Calculated properties

Formula, Case, Theory, Shortest N-Cu distance [Å], Bader charge of the N solute [e], "Expansion normal to the boundary, relative to the clean one [Å]"
N at the Σ11 (113)[1-10] symmetric tilt grain boundary in fcc Cu, "interstitial, 1.18 solute atoms/nm²", r²SCAN, 1.99, -1.24, 0.05